Computed values

zinc blende AlN with Mg on 8.33% of the cation sites and Sn on 8.33% of the cation sites, stress-free, one quasi-random Al40Mg4Sn4N48 cell / HSE06 on r²SCAN+rVV10 geometries (remark: not checked against measurements) / valence band offset relative to the wurtzite phase (anion-aligned) 0.23 eV / conduction band edge position relative to the wurtzite conduction band edge, aligned at the anions -0.02 eV
planar-constrained hexagonal h-BeO with 16.7% of the cations replaced by Mg, fully relaxed, single Be40Mg8O48 SQS / HSE06 on r²SCAN+rVV10 geometries (remark: not checked against measurements) / valence band offset relative to the wurtzite phase (anion-aligned) 0.33 eV / conduction band edge position relative to the wurtzite conduction band edge, aligned at the anions -0.85 eV
ZnO in the NaCl (B1) structure with 2.08% cerium on the metal sites and compensating metal vacancies on 2.08% of them, fully relaxed, single Zn46CeO48 SQS / HSE06 on r²SCAN+rVV10 geometries (remark: not checked against measurements) / valence band offset relative to the wurtzite phase (anion-aligned) -0.06 eV / conduction band edge position relative to the wurtzite conduction band edge, aligned at the anions 0.24 eV
(Ga, Gd)-codoped AlN in the rocksalt structure (8.33% and 8.33% of cation sites, respectively), fully relaxed, single Al40Ga4Gd4N48 SQS / HSE06 on r²SCAN+rVV10 geometries (remark: not checked against measurements; 4f levels left out) / valence band offset relative to the wurtzite phase (anion-aligned) 0.51 eV / conduction band edge position relative to the wurtzite conduction band edge, aligned at the anions -0.06 eV
(Zn, Mo)-codoped AlN in the rocksalt structure (25% and 8.33% of cation sites, respectively), fully relaxed, single Al32Zn12Mo4N48 SQS / HSE06 on r²SCAN+rVV10 geometries (remark: not checked against measurements; an electronic state is unsure) / valence band offset relative to the wurtzite phase (anion-aligned) -0.64 eV / conduction band edge position relative to the wurtzite conduction band edge, aligned at the anions 0.28 eV